| Crystal | Symmetry | System | Method | Remark | Result |
|---|---|---|---|---|---|
| BaPdPb₃ intermetallic | I4mm, #107 | - | PET-OMat-S (machine-learned potential) | - | elastic modulus C44 13.85 GPa; νH 0.342; longitudinal wave speed cL in a polycrystal 2.613 km s⁻¹; polycrystalline shear wave velocity 1.280 km s⁻¹; Debye characteristic temperature from elastic data 136.2 K |
| FeRu₄In₅ intermetallic | P4/mmm, #123 | constrained to the FeCo₄In₅ lattice | r²SCAN | - | net magnetic moment μ 0.21 μ_B/atom |
| Mn₂CoNi intermetallic | Cmmm, #65 | - | GGA-PBEsol | - | volume per atom 10.3 Å^3/atom |
| BaSrPCl | R3m, #160 | - | PET-MAD-S 1.6 (machine-learned potential) | - | B0 28 GPa |
| L12 TiCo3 | Pm-3m | +1.5% uniaxial strain along [111] | DFT-LDA | - | net magnetic moment μ 0.00 μ_B/atom |
| IrRu₈ intermetallic | I4/mmm, #139 | - | HSE | - | N(E) within ~0.2 eV of EF 0.808 states/eV per atom |
| Ga₇As₆Sb | R3m, #160 | +2% (0001) biaxial strain | PET-OMat-S (machine-learned potential) | - | volume per atom 25.5 Å^3/atom |
| Co4Ni | Immm | -1.6% biaxial strain in the (100) plane | GGA-PBEsol | - | net magnetic moment μ 1.39 μ_B/atom |
| CaInVF₆ (calcium indium vanadium fluoride) | P312, #149 | +2% [0001] uniaxial strain | TASK | - | N(E) within ~0.2 eV of EF 0.923 states/eV per atom; spin polarization near EF 100 %; maximum spin magnetic moment on a single atom 1.997 μ_B |
| Au₂CuIn₄ intermetallic | R-3m, #166 | - | r²SCAN | - | mass per unit volume 9.953 g/cm3; mean distance to the closest neighbouring atom 2.689 Å; unit-cell edge length a 4.374 Å; c 27.70 Å; average first-shell bond length around the In site 3.023 Å |
| Y₂TaCo₂ intermetallic | Immm, #71 | - | SevenNet-0 (machine-learned potential) | - | volume per atom 19.2 Å^3/atom |
| W₂Co₃Al₃ intermetallic | P4mm, #99 | constrained to the Ti₂Co₃Al₃ lattice | DFT-LDA | - | N(E) within ~0.2 eV of EF 0.835 states/eV per atom |
| GaB₂NP₂ | P3m1, #156 | - | MS2 | - | directional harmonic mean hole mass ⟨1/mh*⟩⁻¹ 0.401 m₀ |
| In2Zn2O5 | P-3m1 | - | rev-vdW-DF2 | - | Voigt–Reuss–Hill shear modulus 24.12 GPa; aggregate Young's modulus Y (VRH) 65.63 GPa; elastic modulus C11 193.8 GPa; elastic modulus C12 139.2 GPa; elastic modulus C13 31.97 GPa |
| YFe₂GeP | I4mm, #107 | +1.2% [110] uniaxial strain | MACE-MPA-0 (machine-learned potential) | - | strain energy per atom 1.086 meV/atom; uniaxial stress (tension positive) 1.961 GPa |
| GeMn2F6 | P-31m | - | HSE | - | computed band gap 4.36 eV |
| ordered Hf₀.₇₅Ti₀.₂₅P | P3m1, #156 | - | LAK | - | N(E) within ~0.4 eV of EF 0.301 states/eV per atom |
| ordered TiTa₁.₅Nb₁.₅ | Immm, #71 | - | SevenNet-0 (machine-learned potential) | - | volume per atom 17.9 Å^3/atom |
| InGaS₃ (indium gallium sulfide) | Cmc2₁, #36 | - | r²SCAN+D3(BJ) | - | directional harmonic mean hole mass ⟨1/mh*⟩⁻¹ 0.804 m₀ |
| BaTi₄O₉ (barium titanium oxide) | Pmmn, #59 | - | evGW0@r²SCAN | - | computed direct band gap 5.213 eV |
| CaPdP (calcium palladium phosphide) | P6₃/mmc, #194 | +2% (10-10) biaxial strain | rMS-RPBEl | - | volume per atom 21.0 Å^3/atom |
| CdZn₂O₃ (cadmium zinc oxide) | P3m1, #156 | +2.25% (10-10) biaxial strain | BEEF-vdW | - | strain energy per atom 6.644 meV/atom; mean in-plane stress (negative in compression) 3.502 GPa |
| Hf₅C₄O | R-3m, #166 | - | r²SCAN | doubtful: two programs disagree under PBEsol | ΔHf -1.46 eV/atom |
| CoNiAs (cobalt nickel arsenide) | Pnma, #62 | - | MACE-MPA-0 (machine-learned potential) | - | B0 181 GPa |
| VNi intermetallic | P4/mmm, #123 | - | rSCAN | - | N(E) within ~0.2 eV of EF 0.896 states/eV per atom; average Fermi velocity 3.750 10⁵ m/s |
| ordered Ba₀.₅Sr₀.₅AsO₃ | Cm, #8 | - | r²SCAN | - | mass per unit volume 5.210 g/cm3; mean distance to the closest neighbouring atom 1.931 Å; unit-cell edge length a 10.50 Å; unit-cell parameter b 5.448 Å; c 6.039 Å; lattice parameter β (conventional cell) 119.7 deg |
| Gd₂BiO₂ (gadolinium bismuth oxide) | I4/mmm, #139 | -2% (001) biaxial strain | CHGNet 0.3.0 (machine-learned potential) | - | volume per atom 20.5 Å^3/atom |
| C₁₂H₁₈Cd₂Cl₄N₆Se₂ | P-1, #2 | - | HSE06+D3 | doubtful | average electron effective mass 2.99 m₀ |
| CaMn₂P₂ (calcium manganese phosphide) | I4/mmm, #139 | AFM stacking of FM (110) layers | SOGGA11 | - | net magnetic moment μ 0.00 μ_B/atom |
| MgTiHgGa intermetallic | Pmmm, #47 | - | PET-OMat-S (machine-learned potential) | - | Voigt–Reuss–Hill shear modulus 41.89 GPa; aggregate Young's modulus Y (VRH) 107.2 GPa; νH 0.279; longitudinal wave speed cL in a polycrystal 4.178 km s⁻¹; polycrystalline shear wave velocity 2.312 km s⁻¹; Debye characteristic temperature from elastic data 291.9 K |
| SnGeS4 | P-42c | on the lattice of SnGeSe4 | r²SCAN | - | B0 14 GPa |
| BaPdAgGa intermetallic | R3m, #160 | - | r²SCAN | - | N(E) within ~0.2 eV of EF 0.557 states/eV per atom; average Fermi velocity 5.499 10⁵ m/s; Voigt–Reuss–Hill shear modulus 18.83 GPa; aggregate Young's modulus Y (VRH) 50.50 GPa; elastic modulus C11 95.82 GPa; elastic modulus C12 49.69 GPa |